Calculated properties

Within RPBE//rev-vdW-DF2, CH2CH2OH adsorbed on the MeCp-precovered Ir(111) surface (1.9 MeCp/nm²) (supercell area of 1.61 nm²) (remark: the same calculation in rev-vdW-DF2 missed its lab check on clean surfaces) is found to have a formation energy (against CH4(g), H2O(g) and H2(g)) of 2.79 eV.